Formula & Space group & Theory & Mean plasma frequency [eV] \\
\hline
CsTl$_4$Bi$_3$ intermetallic & R$\bar{3}$m, no. 166 & r2SCAN, from the Fermi surface & 2.82 \\
LiCaCuZn3 & P-6m2 & r2SCAN, from the Fermi surface & 5.65 \\
TaCo$_2$B$_2$ (tantalum cobalt boride) & P3$_1$, no. 144 & r2SCAN, from the Fermi surface & 1.58 \\
ScPtGe & Pnma & r2SCAN, from the Fermi surface & 3.97 \\
Ba$_2$AcAu$_3$Si$_3$ (barium actinium gold silicide) & P6$_3$/mmc, no. 194 & r2SCAN+rVV10, from the Fermi surface & 3.85 \\
Ta2CAs & P63/mmc & r2SCAN, from the Fermi surface & 5.52 \\
In$_5$Sn$_3$ intermetallic & Pmma, no. 51 & r2SCAN, from the Fermi surface & 4.50 \\
CsY$_3$Zn$_4$Te$_2$ (cesium yttrium zinc telluride) & R$\bar{3}$m, no. 166 & r2SCAN, from the Fermi surface & 2.15 \\
Al$_8$C$_3$N$_4$ & R$\bar{3}$m, no. 166 & r2SCAN+rVV10, from the Fermi surface & 2.00 \\
LaNb$_4$O$_6$ (lanthanum niobium oxide) & P4/mmm, no. 123 & r2SCAN, from the Fermi surface & 3.23 \\
YZn3 & Pnma & r2SCAN, from the Fermi surface & 3.77 \\